Calculated properties

Ag2AsS3 [Imm2] was studied in TM (remark: doubtful: it relaxed to a cell whose proportions differ from the given one's by over 8%), where its density of states within about 0.2 eV of the Fermi level equals 0.505 states/eV per atom.